crystal & space group & case & method & remark & result \\
\hline
α-Al$_{2}$O$_{3}$ & R$\bar{3}$c & complex formed by a substitutional La impurity at the Al site and H at an interstitial site (La$_\text{Al}$–H$_\text{i}$), defect charge of +1 & r2SCAN meta-GGA & - & net atomic charge from Bader analysis for one O atom 1.0 Å from the center of the defect -1.55 e; net atomic charge from Bader analysis for one O atom 2.0 Å from the center of the defect -1.62 e; mean Bader charge on 2 Al atoms at 2.1 Å from the defect centre 2.50 e; net atomic charge from Bader analysis for one O atom 2.3 Å from the center of the defect -1.58 e; net atomic charge from Bader analysis for one O atom 2.4 Å from the center of the defect -1.62 e; net atomic charge from Bader analysis for one O atom 2.7 Å from the center of the defect -1.67 e \\
low-cristobalite SiO$_{2}$ (101) facet terminated by single silanols at 4.9/nm² & - & O atom (in C10H10LaO3; bonded to 2 O) of the adsorbed product of the step O-La(C5H5)2* + O3 → O-La(C5H5)(C5H5O3)* (earlier: LaCp3 binds at O-H and loses Cp as CpH), surface concentration Γ = 0.61 nm⁻² & r2SCAN on r2SCAN+rVV10 geometries & the product may have lower forms; less sure, as electrons probably drifted into a level that the hole pulls down & O Bader charge (core-hole state, incl. hole charge) 0.01 e; change in adsorbate Bader electron population from the ground state to the core-hole state (overestimates electron transfer) 0.11 \\
hydroxylated MgO(111) surface with 13.1 bridging OH groups per nm² & - & surface O atom (bonded to H and 3 Mg, and to Ga of the adsorbate; donating 2 H bonds to O; 0.3 Å above the adsorbate-free surface's top heavy atom) beside intact adsorbed GaMe3, surface concentration Γ = 1.09 nm⁻² & r2SCAN on r2SCAN+rVV10 geometries & - & Bader atomic charge q(O) in the electronic ground state -1.44 e; O Bader charge (core-hole state, incl. hole charge) -0.91 e \\
hydroxylated (0001) slab of hexagonal La$_{2}$O$_{3}$ (OH coverage: 10.0 nm⁻²) & - & surface O atom (bonded to H and La, and to Al of the adsorbate; donating an H bond to O; 0.4 Å above the adsorbate-free surface's top heavy atom) beside the adsorbed product of the step O-H* + O-AlEt2* → (O)2AlEt* + C2H6 (earlier: AlEt3 monomer binds at O-H and loses Et as C2H6), surface concentration Γ = 0.83 nm⁻² & r2SCAN on r2SCAN+rVV10 geometries & one of several forms of this termination; the surface is metastable, as it has a lower form; the product may have lower forms; a little less sure, as it converged slowly & O Bader charge (core-hole state, incl. hole charge) -0.90 e \\
monoclinic ZrO$_{2}$ & - & complex formed by a substitutional C impurity at the O site and a substitutional Ti impurity at the Zr site (C$_\text{O}$–Ti$_\text{Zr}$), charge state +2, at the O site coordinated by 3 Zr at 2.05–2.16 Å & r2SCAN meta-GGA & - & net atomic charge from Bader analysis for one O atom 3.5 Å from the center of the defect -1.36 e; net atomic charge from Bader analysis for one Zr atom 4.1 Å from the center of the defect 2.67 e; net atomic charge from Bader analysis for one O atom 4.2 Å from the center of the defect -1.35 e \\
added oxygen atom in amorphous Ni$_{60}$Nb$_{40}$ & - & in one cell, at the highest saddle of the easiest endless path, with nearby atoms Ni 1.96, Nb 2.00, Nb 2.06, Ni 2.10, Nb 2.43 Å away & r2SCAN meta-GGA & a learned potential made the glass & net Bader charge of the oxygen atom -1.22 e; approximate volume change per added O atom 6.2 Å³; maximum atomic displacement in the host (occurring for Nb) 0.47 Å \\
HfZrO4 & Pc & W on Hf's site next to Y on Hf's site, polar orthorhombic phase, Hf and Zr in alternate (001) planes, charge +1 & r2SCAN meta-GGA & - & net atomic charge from Bader analysis for one O atom 4.0 Å from the center of the defect -1.34 e \\
Ru(0001), with a quarter layer of O in hcp hollows (2×2) & - & surface O atom (bonded to Ru, and to Si of the adsorbate; 0.8 Å above the adsorbate-free surface's top heavy atom) beside reacted SiH3(NEt2) (split into C4H11NSi (on O and Ru) and 2 × H (on Ru)), coverage 0.99 per nm² & r2SCAN on r2SCAN+rVV10 geometries & other products may be lower & Bader atomic charge q(O) in the electronic ground state -1.32 e; O Bader charge (core-hole state, incl. hole charge) -0.85 e \\